ZnHf$_3$N (Pm$\bar{3}$m, cubic) was studied in r2SCAN+rVV10, where its density equals 12.35 g/cm³, its energy above competing phases equals 187 meV/atom, its cohesive energy equals 6.14 eV/atom and its states at Fermi level equals 0.45 per eV per atom.
CaZnF4 (I41/a) was studied in HSEsol, where its calculated band gap equals 7.70 eV.
Within r²SCAN, AlW (Pm$\bar{3}$m, cubic) (remark: the magnetic order is undecided) is found to have a largest atomic moment of 0.48 μB, a magnetisation of 0.00 T, a size of the spin polarisation at Fermi level of 0.00 % and a lead of parallel spins over the best other order of -3 meV per magnetic atom.
The (110) surface of PdNiSi$_2$ (Pmc2$_1$, orthorhombic) (spin-unpolarized) was studied in r²SCAN, where its surface energy equals 1.41 J/m2.
Within r²SCAN, Sc$_2$NaS$_3$ (P$\bar{3}$m1, trigonal) is found to have a volume of 19.2 Å³/atom.
Pb$_3$Ca$_2$O$_8$ (C2/m, monoclinic) was studied in r²SCAN, where its net moment equals 0.00 μB/atom.
Within r2SCAN, from the optical spectrum, Ni$_5$Mn$_2$Ge (P4/mmm, tetragonal) is found to have a plasma energy of the free electrons of 4.80 eV.
Within HSE, thortveitite-type cadmium pyroarsenate is found to have a calculated band gap of 3.69 eV.
Within r²SCAN, MgLaSrSbO$_6$ (Pc, monoclinic) is found to have a calculated band gap of 4.42 eV.
ZrHf$_2$SiO$_8$ (I$\bar{4}$2m, tetragonal) was studied in HSE, where its calculated band gap equals 5.90 eV.
Within r2SCAN, with independent particles, ScTiB4 (P6/mmm) is found to have a film's extinction coefficient k at 365 nm of 2.34 and a film's refractive index n at 365 nm of 2.58.
MgCdSe2 (Pna21) was studied in Meep, on r2SCAN+rVV10 with the gap of HSE06, where its efficiency of a flat lens's zone at 633 nm equals 49.4 %.
Experiment gives AlTi2C (P63/mmc) a density of 4.11 g/cm³ (theoretical density from lattice parameters). AlTi$_2$C MAX phase (P6$_3$/mmc, hexagonal) was studied in GGA-PBEsol, where its density equals 4.11 g/cm³, its energy above competing phases equals -20 meV/atom and its states at Fermi level equals 0.32 per eV per atom.
Within r²SCAN, Ga$_2$SiS (I$\bar{4}$2d, tetragonal) is found to have a lattice thermal conductivity in its best direction at 300 K by the Boltzmann equation in r2SCAN of 13.53 W/(m K).
Within r²SCAN, the (001) surface of Ti$_4$CN (P2$_1$/c, monoclinic) is found to have a surface energy of 2.79 J/m2.
BiSb (R3m) was studied in Boltzmann equation in r2SCAN+rVV10 (remark: without scattering by electrons), where its ratio of the best direction's lattice thermal conductivity to the worst's at 300 K by the Boltzmann equation in r2SCAN equals 1.73, its lattice thermal conductivity in r2SCAN with dispersion forces at 300 K in the worst direction equals 3.118 W/(m K) and its mean lattice thermal conductivity at 300 K by the Boltzmann equation in r2SCAN equals 4.64 W/(m K).